DFT results

(101) Cu2Ga2SeS3 surface in C2 | DFT-r2SCAN | specific surface energy: 0.56 J m-2